First-principles data

| crystal | space group | method | remark | highest phonon wavenumber at q = 0 (without LO–TO splitting) [1/cm] |
|---|---|---|---|---|
| tetragonal Mg₅STe₄ | I4/mmm | PET-MAD-S 1.6 (machine-learned potential) | without LO-TO splitting | 346 |
| rhombohedral Mg₂HfSiO₆ | R3 | DFT-PBEsol | without LO-TO splitting | 704 |